Simulation summary

## α-cristobalite SiO2(101) with 4.9 single silanols per nm², Cl atom (in Cl2HOV; bonded to V; one of 2 alike) of the adsorbed product of the step O-VCl3* + H2O → O-VCl2(OH)* + HCl (earlier: VCl4 binds at O-H and loses Cl as HCl), coverage 0.61 per nm²
r2SCAN ΔSCF on r2SCAN+rVV10 geometries results
remark: not checked against measurements; the product may have lower forms
Cl 2p3/2 core-level shift (CLS) from the line of Cl bound to H in gas-phase HCl: -2.77 eV
initial-state contribution to the Cl 2p3/2 core-level shift relative to Cl bonded to H in gas-phase HCl: -0.48 eV
final-state term of ΔBE(Cl 2p3/2) vs. gas-phase HCl (reference Cl bonded to H): -2.29 eV

## adsorbate-free Ru (0001) facet, Cl atom (in Cl4Ta; bonded to Ta, and to Ru of the surface; one of 3 alike) of the adsorbed product of the step TaCl5 → TaCl4* + Cl*, θ = 0.99 nm⁻²
PBEsol ΔSCF on r2SCAN+rVV10 geometries results
remark: not checked against measurements; the product may have lower forms
ΔE_B(Cl 2p3/2) + Φ(adsorbate-free surface), relative to the average over 5 Cl bonded to Ta in gaseous TaCl5: -1.91 eV